DFT results

## MoW2Se2Te4 (P3m1), neutral Mo vacancy defect (Vac_Mo), 36-atom supercell, referenced to the pure elements
rev-vdW-DF2 results
remark: doubtful
defect formation energy: 2.78 eV

## La2Cu2P3 (P-1), neutral Cu vacancy (5-fold site), 28-atom cell, from the pure elements
r2SCAN meta-GGA results
defect formation energy: 1.22 eV

## Al4In3As7 (Cm), neutral As vacancy defect (Vac_As) (site 5 of 7), 42-atom supercell, referenced to the pure elements
r2SCAN meta-GGA results
remark: doubtful
defect formation energy: 2.85 eV

## V2PtSe6 (C2/m), neutral vanadium interstitial, 27-atom supercell, referenced to the pure elements
PET-OMat-S (machine-learned potential) results
remark: doubtful: it includes the strain energy of another functional's geometry
defect formation energy: -0.39 eV

## VCa5O6 (C2/m), neutral Ca vacancy defect (Va_Ca) (site 1 of 3), 36-atom supercell, referenced to the pure elements
r²SCAN+D3(BJ) results
remark: not the ground state; doubtful: it includes the strain energy of another functional's geometry
defect formation energy: 3.43 eV

## AlPt4Sc2Ge (Amm2), neutral antisite Al on the Pt sublattice (Al_Pt) (next to 1 Al, 2 Ge, 4 Pt and 4 Sc), 24-atom supercell, referenced to the pure elements
TM results
remark: doubtful: it includes the strain energy of another functional's geometry
defect formation energy: 1.06 eV

## Ag5Pd6Mg (C2/m), neutral Ag vacancy defect (Vac_Ag) (site 1 of 3), 36-atom supercell, referenced to the pure elements
rev-vdW-DF2 results
remark: doubtful: it includes the strain energy of another functional's geometry
defect formation energy: 1.44 eV

## AgNCO (R3m), neutral H interstitial, 32-atom cell, from the pure elements
GGA-PBEsol results
remark: doubtful: the cell's symmetry or starting geometry may have kept it from a lower structure
defect formation energy: 1.73 eV

## MoNb4S10 (R3m), neutral S vacancy defect (Vac_S) (site 5 of 10), 45-atom supercell, referenced to the pure elements
rev-vdW-DF2 results
remark: doubtful: it includes the strain energy of another functional's geometry
defect formation energy: 2.81 eV

## SrRhO6I (P312), neutral Cu interstitial, 27-atom cell, from the pure elements
r2SCAN meta-GGA results
defect formation energy: 2.50 eV

## SnPb3SSe3 (Amm2), neutral Se interstitial (Se_i), 32-atom supercell, referenced to the pure elements
PET-OMat-S (machine-learned potential) results
defect formation energy: 1.16 eV

## SnHf2GeO8 (Pmmm), neutral antisite Ge on the Sn sublattice (Ge_Sn), 48-atom supercell, referenced to the pure elements
HSE06 hybrid DFT results
defect formation energy: -0.04 eV